DFT results

Ta2PtAl [P4mm]
functional: r2SCAN
average interband ε₂ between 800 and 2500 nm: 42